Crystal, Symmetry, Functional, Result
InAlN2, Pna21, DFT-r2SCAN, r2SCAN high-frequency relative permittivity 5.49
BaDy2O4, #62, r²SCAN+rVV10, bulk modulus K 131 GPa
B2 CaCd, #221, DFT-r2SCAN, average volume per atom 28 A^3/atom
As2K2Si, #72, DFT-r2SCAN, "κL along a at 300 K (BTE, r2SCAN) 1.12 W/(m·K); κ_lat,b (300 K, BTE, r2SCAN) 0.87 W/(m·K); lattice contribution to the c-axis thermal conductivity at 300 K from Boltzmann transport theory at the r2SCAN level 2.80 W/(m·K); Λ at κ_cum/κL = 0.5 (r2SCAN phonon BTE, 300 K) 16.6 nm; isotope-pure κph at T = 300 K, averaged over directions (BTE, r2SCAN) 1.62 W/(m·K); r2SCAN BTE 4ph share of heat-carrying phonon scattering at T = 300 K 12.0 %"